Crystal, System, Functional, Remark, net Ru GPC at 100 °C [atoms/nm²]
thermal ALD of Ru on Ru(10-15) using Ru(chd)(CO)₃ and O₃, "doses: 10 Pa for 2 s then 100 Pa for 10 s, with 5 s purges, chd: 1,3-cyclohexadiene", a mean-field microkinetic model on r²SCAN+rVV10//rev-vdW-DF2 (worse than guessing on published processes), "this model missed its lab check; every site acts as a step edge in the model; the precursor already loosens a ligand as it lands; the model has no sink for the precursor's carbon, so any that stays limits growth; saturation is unsure, as dense layers rebuild the surface; no growth of Ru, with solid RuO2 favoured; that may be false, as this functional puts deposition too far uphill", 0.00